PET-OMAD-S (machine-learned potential) run on ZrTa₃C₄ [No. 221] finished: ΔHf = -0.77 eV/atom
r2SCAN run on VMoF6 [R-3], +0.75% uniaxial strain along [11-20] (remark: without LO-TO splitting) finished: maximum zone-center phonon frequency (no LO-TO splitting) = 528 1/cm
PET-OMat-S (machine-learned potential) run on Mo₂Ru₃Cu₂Rh [No. 38] finished: average volume per atom = 13.8 Å^3/atom
HISS+SOC run on Ba2Sb [Fm-3m] finished: bulk modulus B = 26 GPa
r2SCAN+SOC run on FePdP [No. 129] finished: electronic density of states near the Fermi level (within about 0.2 eV) = 0.571 states/eV per atom, max. atomic spin moment ms = 1.062 Bohr magnetons, maximum magnitude of the site-projected orbital moment = 0.016 Bohr magnetons
vdW-DF3-opt1 run on InGa₃Te₂S₂ [No. 156] (remark: without LO-TO splitting) finished: maximum zone-center phonon frequency (no LO-TO splitting) = 292 1/cm
HSE06 run on TaNb₅Fe₂ [No. 139] finished: average volume per atom = 16.7 Å^3/atom
r2SCAN+D4 run on Cs3PS3 [R3m] finished: average volume per atom = 33.6 Å^3/atom
r2SCAN run on BaAl3Si [I4mm], on the lattice of BaGa3Si (remark: doubtful: two programs disagree under PBEsol) finished: c-axis resistivity–mean free path product = 52.13 10⁻¹⁶ Ω m²
PBEsol run on Ba₃Mg₂Cu₂As₄ [No. 164] finished: elastic stiffness coefficient c33 = 91.38 GPa, elastic stiffness coefficient c44 = 38.21 GPa, Poisson's ratio (Voigt–Reuss–Hill average) = 0.226, longitudinal sound speed in the polycrystalline material = 4.398 km/s, polycrystalline transverse sound velocity = 2.616 km/s, ΘD (elastic) = 294.4 K
r2SCAN+D3(BJ) run on FeS [P4/nmm], -1% uniaxial strain along [100] finished: lowest zone-center optical phonon frequency (negative if imaginary) = 261.7 1/cm
HSE06 run on TaCr2 [Fd-3m], -1% uniaxial strain along [111] (remark: without LO-TO splitting) finished: maximum zone-center phonon frequency (no LO-TO splitting) = 420 1/cm
HSE06 run on Ba₂ScAuO₆ [No. 225] finished: ΔHf = -2.08 eV/atom
SCAN+rVV10 run on AgCuNi2O4 [P-6m2] (remark: doubtful: it includes the strain energy of another functional's geometry) finished: ΔHf = -1.01 eV/atom
HSE06 run on Te₃SeO₈ [No. 5] finished: lattice constant a = 6.830 Å, b = 7.003 Å, lattice parameter c = 7.596 Å, mass per unit volume = 5.391 g cm⁻³, mean NN distance = 1.818 Å, conventional-cell β = 90.56 °
PET-OMAD-S (machine-learned potential) run on Ir₃Ge [No. 140] finished: elastic stiffness coefficient c44 = 108.7 GPa, Poisson's ratio (Voigt–Reuss–Hill average) = 0.312, longitudinal sound speed in the polycrystalline material = 4.891 km/s, polycrystalline transverse sound velocity = 2.555 km/s, ΘD (elastic) = 352.2 K
PBEsol run on CsAuC₂ [No. 131] finished: elastic stiffness coefficient c44 = 1.04 GPa
HSE06 run on PbMgSSe [R3m] finished: theoretical direct band gap = 1.751 eV
PBEsol run on Mg₂Rh₂P [No. 127] finished: electronic density of states near the Fermi level (within about 0.2 eV) = 0.452 states/eV per atom
r2SCAN run on Lu₄S [No. 166], in the Sc₄S lattice (remark: without LO-TO splitting) finished: maximum zone-center phonon frequency (no LO-TO splitting) = 352 1/cm
EAM (force field) run on h-TiAl₂, under +6.75% shear between [100] and [001] finished: lowest zone-center optical phonon frequency (negative if imaginary) = 197.0 1/cm
WC run on alpha-AgGaO₂ [No. 166] finished: median optical transition energy E_med = 4.876 eV
PBEsol run on K₃BAsP [No. 9] finished: hole effective mass (harmonic mean over directions) = 1.072 m_e, polycrystalline shear modulus in the Voigt-Reuss-Hill approximation = 7.93 GPa, polycrystalline Young's modulus (Hill) = 20.88 GPa, highest Gamma-point phonon wavenumber of the calculated cell = 1055 1/cm, mixing enthalpy with respect to C2/c K₃BP₂ and C2/c K₃BAs₂ = -0.090 meV atom⁻¹, Poisson's ratio (Voigt–Reuss–Hill average) = 0.317
PBEsol run on MgZn₂CdTe₂Se₂ [No. 6] finished: bulk modulus B = 48 GPa